r²SCAN+rVV10 gives a lone Al atom on free-standing graphene with a six-atom hole made by deleting a single ring (in its adsorbed configuration) a Bader charge of Al of 1.97 e, a Hirshfeld magnetic moment of Al of 0.05 μB, a total spin moment M_tot of 1 μB and a shortest Al–C distance d_min of 1.87 Å. rev-vdW-DF2 predicts that RhCl(CO)2* → RhCl(CO)* + CO* on Rh(111) precovered with 6.0 Cl atoms/nm² (1.01 nm² surface supercell) (remark: this method missed its lab check on clean surfaces' barriers) has a transition-state destabilization relative to the clean surface, both energies referenced to the gas (positive = less stable) of 1.46 eV. r²SCAN on r²SCAN+rVV10 geometries predicts that a surface Ir atom (bonded to 9 Ir, and to C and Al of the adsorbate; 0.2 Å above the adsorbate-free surface's top heavy atom) beside intact adsorbed AlMe2Cl on clean Ir(111) (at a coverage of 0.98/nm²) (remark: partly dissociated, with a bond stretched by over 18%) has an atoms-in-molecules (AIM) charge on Ir in the ground state of -0.21 e and a final-state Bader charge of Ir, including the core-hole charge of -0.33 e. transition-state theory on rev-vdW-DF2//r²SCAN+rVV10 predicts that (cyclopentadienyl)tris(dimethylamido)hafnium adsorbed on a full inhibitor layer of butyl(dimethylamino)dimethylsilane (bound by SiMe2(nBu)(NMe2) + H* → SiC6H15* + C2H7N; 2.1 per nm²) on amorphous SiO2 with 4.1 OH per nm² (1.45 nm² cell, gas at 10 Pa) (remark: not checked against measurements; one patch of a glass that a learned potential made; the slab has a lower form; with estimated vibrations) has a log10 of the equilibrium fractional coverage by the intact molecule at 250 °C, ignoring reactions of -9.3. B2GP-PLYP-D3(BJ)//ωB97X-D3(BJ) gives the gas-phase dissociative ionization e⁻ + BCl3(NMe3) → BCl2(NMe3)⁺ + Cl + 2 e⁻ (remark: not checked against measurements) a thermodynamic threshold (T = 0 K) of 9.99 eV. TASK predicts that V_O + N near the interface of a-SiO2 on a-InGaZnO4 (0.8 Å deep in a-InGaZnO4, measured from interface 1) (remark: one site in one model; shallow levels aren't counted; the passivant doesn't stay bonded at the defect; includes a wider rearrangement of the stack; its depth differs with its charge) has an energetically favored charge state with the Fermi level at the top of the valence band of amorphous InGaZnO4 of 4 e and an equilibrium charge state at E_F = E_C in a-InGaZnO4 of -1 e. rev-vdW-DF2//r²SCAN+rVV10 gives MgCp2 adsorbed on bare amorphous InGaZnO4 (coverage 0.86 per nm², intact) (remark: not checked against measurements; partly dissociated, with a bond stretched by over 18%; one small patch, and a learned potential made the glass; at best metastable, as a reacted form is lower in r2SCAN+rVV10) an adsorption energy (negative if bound) of -2.30 eV. RPBE//rev-vdW-DF2 predicts that the reaction H2* → 2 H* on Al/Ni-terminated NiAl(110) precovered with 7.5 Al(CH3) per nm² (0.94 nm² surface supercell) (remark: the layer rearranges into a higher form than its reference, and a lower one may exist; a lower path, on which other bonds change too, may exist; DFT didn't follow the whole path) has an activation energy from the adsorbed reactant of 1.59 eV, a reverse activation energy relative to the separately adsorbed products of 1.53 eV, an E_TS relative to the gas-phase reactant of 1.60 eV and a transition-state destabilization relative to the clean surface, both energies referenced to the gas (positive = less stable) of 1.21 eV. rev-vdW-DF2 gives the reaction Al(CH3CH(CH2)CH3)(Me-amd)* → Al(Me-amd)* + CH3CH(CH2)CH3* on Al/Sc-terminated Al3Sc(111) (Me-amd: N,N'-dimethylacetamidinate) a stretched Al-C bond length in the TS geometry (bond breaking) of 3.17 Å, a magnitude of the imaginary vibrational wavenumber at the saddle point, slab kept rigid of 76 cm^-1, a net Bader charge of the adsorbate at the transition state of -0.23 e and an E_ZPE(TS) − E_ZPE(IS) of -0.07 eV. r²SCAN predicts that a C(i)-C(i) pair in diamond (carbon) (charge +1, C2h symmetry, local vibrational mode: the highest of 5 found about its light atoms, shared by the defect's C and C) (remark: the defect has a further local mode, which wasn't calculated) has a Δω_harm (¹²C→¹³C at both defect C atoms) of -47.8 cm^-1. HSE06-D3(BJ)//r²SCAN+rVV10 gives the reaction In(CH3)3(g) + H* → In(CH3)2* + CH4(g) (exchange with a surface group; the molecule's C atom bonds to the surface group's H atom, and the rest of the molecule stays on the surface) at a surface N adatom on H-passivated GaN(0001) (2×2) surface with N adatoms (surface cell area 1.05 nm²) (remark: not checked against measurements) an adsorption energy before reaction (negative if bound) of -1.09 eV, an E(separated products) − E(separated reactants) of -0.92 eV, a reaction energy excluding product desorption (separated reactants to adsorbed products) of -1.21 eV and a desorption energy of the gas-phase product of 0.29 eV. r²SCAN+rVV10 predicts that a 4-atom Cu cluster on Si(100)-(2×1), with one NH2 and one H on each dimer, and every NH2 on the same side of the row (lowest form found, unreacted with the surface) (remark: this method missed its lab check; an atom lies within the surface; includes the cost of raising sunken adatoms to the surface; rests on an intact structure that is metastable against reacting with the surface) has an energy gain per atom on clustering of isolated adatoms (positive if clustering is favorable) of 0.62 eV. PBE0-D3(BJ)//ωB97X-D3(BJ) predicts that the gas-phase dissociative electron attachment e⁻ + Nb(OMe)3 → Nb(OMe)2 + OCH3⁻ (remark: not checked against measurements) has a thermodynamic threshold (T = 0 K) of 2.39 eV. scalar-relativistic PBE0 predicts that an isolated pair of neutral Na and Au atoms (lowest electronic state found, relative to the separate atoms) (remark: not checked against measurements) has an interaction energy at a separation of 1.2 Å of 44.15 eV, an interaction energy at a separation of 1.3 Å of 28.45 eV, an interaction energy at a separation of 1.4 Å of 18.13 eV, an interaction energy at a separation of 1.5 Å of 11.36 eV, an interaction energy at a separation of 1.6 Å of 6.858 eV and an interaction energy at a separation of 1.8 Å of 1.746 eV. r²SCAN+rVV10 predicts that SiH4 adsorbate on TiN(111) with a mixed O/O-H termination (2:1) that completely fills the next-layer N sites (molecular adsorption, coverage 1.08 nm⁻²) (remark: an idealized termination) has a surface distortion energy of 0.00 eV, an E_def(adsorbate) of 0.01 eV, an interaction energy between the distorted adsorbate and distorted surface of -0.32 eV, a ΔE_c,nl on adsorption (nonlocal dispersion term) of -0.17 eV, a zero-point energy change upon adsorption (ΔZPE) of 0.04 eV and a highest adsorbate harmonic frequency of 2243 cm^-1. r²SCAN+rVV10 predicts that Pca2₁ HfO2 with 6.25% Si on the cation sites ((001) thin film, 0% epitaxial strain, one Hf30Si2O64 SQS supercell, lowest unconstrained path found for ferroelectric switching of 32 f.u.) has a V‡ per cation site of 33.20 Å^3 and a calculated E_g (at the transition state) of 5.0 eV.